First-principles data

1. Cs2SiB4O9 in C2: r²SCAN hole mass (at 3° from the normal to the bc plane) 6.2 m_e
2. KTlMnBr4 in P21/m: r2SCAN+U+rVV10 hole mass (along b) 7.4 m_e, hole mass (at 19° from [10−1]) 12 m_e, hole mass (at 8° from [101]) 22 m_e
3. MnSr2Ge2O7 melilite: r2SCAN+U hole mass (along c) 32 m_e
4. Hg2Br3F in C2/m: r2SCAN+rVV10 hole mass (at 12° from a) 1.7 m_e, hole mass (along b) 2.5 m_e, hole mass (at 12° from the normal to the ab plane) 5.9 m_e
5. Pb2CdO2I2 in C2/m: r2SCAN+rVV10 hole mass (normal to the bc plane) 0.70 m_e, hole mass (along b) 2.1 m_e, hole mass (along c) 2.1 m_e
6. SmPm2Rb3S6 in C2/m: r2SCAN+rVV10 hole mass (along b) 0.66 m_e, hole mass (along a) 0.66 m_e, hole mass (normal to the ab plane) 3.9 m_e
7. ZnNi2IrO6 in R3: r2SCAN+U hole mass (in the ab plane) 3.2 m_e, hole mass (along c) 1.5 m_e
8. HgGeI2 in R3m: r2SCAN+rVV10 hole mass (in the ab plane) 1.6 m_e, hole mass (along c) 0.43 m_e
9. C16H12N2S4 in P-1: r2SCAN+rVV10 hole mass (at 11° from [110]) 0.89 m_e, hole mass (at 25° from a) 5.6 m_e, hole mass (at 15° from the normal to the ab plane) 8.5 m_e
10. strontium scandate (SrSc2O4) in C2/c: r²SCAN hole mass (along a) 1.7 m_e, hole mass (along b) 3.0 m_e, hole mass (along c) 18 m_e
11. YLiSeS in R3m: r²SCAN hole mass (in the ab plane) 1.5 m_e, hole mass (along c) 0.59 m_e
12. Bi5Ba5O13 in C2: r²SCAN hole mass (at 7° from c) 0.31 m_e, hole mass (along b) 0.74 m_e, hole mass (at 7° from the normal to the bc plane) 0.94 m_e